Simulation summary

formula & space group & system & functional & remark & result \\
\hline
alpha-alumina & - & Zr-for-Al substitution adjacent to a Si-for-Al substitution (Zr_Al–Si_Al), charge +1, spin 1/2, about C1 symmetry, nucleus: O with 1 Si at 1.69 Å, 2 Al at 1.90 to 2.17 Å and 1 Zr at 2.09 Å, 2.09 Å from the atom with the most spin & r2SCAN on HSE06 geometries & this charge is never the stable one & quadrupole coupling eQVzz/h of ¹⁷O -3.78 MHz; net spin on the atom (in its Voronoi cell) 0.072 electrons \\
m-zirconia & - & Nb-for-Zr substitution adjacent to a N-for-O substitution (Nb_Zr–N_O), charge +1, spin 1/2, on the O site with 3 Zr at a mean 2.09 Å, about C1 symmetry, nucleus: O with 1 Nb at 1.91 Å and 2 Zr at 2.18 to 2.26 Å, 2.66 Å from the atom with the most spin & PBEsol on HSE06 geometries & this charge is never the stable one; the sign means little, as η is near 1 & quadrupole coupling eQVzz/h of ¹⁷O -1.37 MHz \\
rutile TiO2 & P42/mnm & Al on Ti's site next to Mg on Ti's site, charge 0, spin 1/2, about C1 symmetry, nucleus: O with 1 O at 1.33 Å, 1 Al at 1.94 Å, 1 Mg at 2.29 Å and 1 Ti at 2.63 Å, 1.33 Å from the atom with the most spin & r2SCAN on HSE06 geometries & a lower, rearranged state exists; the sign means little, as η is near 1 & quadrupole coupling eQVzz/h of ¹⁷O -15.2 MHz \\
alpha-quartz silica & P3221 & O vacancy adjacent to a S-for-O substitution (V_O–S_O), charge -1, spin 1/2, about C1 symmetry, nucleus: O with 2 Si at 1.60 to 1.69 Å, 1.69 Å from the atom with the most spin & r2SCAN on HSE06 geometries & a lower, rearranged state exists & quadrupole coupling eQVzz/h of ¹⁷O -3.79 MHz; net spin on the atom (in its Voronoi cell) 0.089 electrons \\
baddeleyite-type hafnium oxide & - & Rh-for-Hf substitution (Rh_Hf), charge +1, spin 1, about C1 symmetry, nucleus: O with 1 Rh at 2.03 Å and 3 Hf at 2.17 to 2.30 Å, 2.03 Å from the atom with the most spin & r2SCAN on HSE06 geometries & - & quadrupole coupling eQVzz/h of ¹⁷O -4.25 MHz; net spin on the atom (in its Voronoi cell) 0.048 electrons \\
A-type lanthanum oxide & - & Bi-for-La substitution (Bi_La), charge +1, spin 1/2, about C3v symmetry, nucleus: O with 1 Bi at 2.14 Å and 3 La at 2.48 to 2.61 Å, with the most spin, mean of 3 alike & r2SCAN on HSE06 geometries & this charge is never the stable one & quadrupole coupling eQVzz/h of ¹⁷O -5.52 MHz; net spin on the atom (in its Voronoi cell) 0.166 electrons \\
monoclinic gallium oxide & - & Li-for-Ga substitution adjacent to a Ca-for-Ga substitution (Li_Ga–Ca_Ga), charge 0, spin 1/2, on the Ga site with 4 O at a mean 1.84 Å and the Ga site with 6 O at a mean 2.00 Å, about C1 symmetry, nucleus: O with 1 O at 1.31 Å, 1 Li at 1.92 Å and 1 Ga at 2.00 Å, 1.31 Å from the atom with the most spin & r2SCAN on HSE06 geometries & - & quadrupole coupling eQVzz/h of ¹⁷O -14.4 MHz; net spin on the atom (in its Voronoi cell) 0.417 electrons \\
MgO & Fm-3m & Ti on Mg's site next to a vacancy of O, charge +1, spin 1/2, about C2v symmetry, nucleus: O with 1 Ti at 2.10 Å and 5 Mg at 2.11 to 2.13 Å, 2.1 Å from the atom with the most spin, mean of 2 alike & r2SCAN on HSE06 geometries & - & quadrupole coupling eQVzz/h of ¹⁷O 0.83 MHz; net spin on the atom (in its Voronoi cell) 0.041 electrons \\
ZrSiO4 & I41/amd & P on Si's site next to Y on Zr's site, charge +1, spin 1/2, about Cs symmetry, nucleus: O with 1 Si at 1.60 Å and 2 Zr at 2.15 to 2.30 Å, 2.67 Å from the atom with the most spin, mean of 2 alike & PBEsol on HSE06 geometries & the sign means little, as η is near 1 & quadrupole coupling eQVzz/h of ¹⁷O -1.84 MHz \\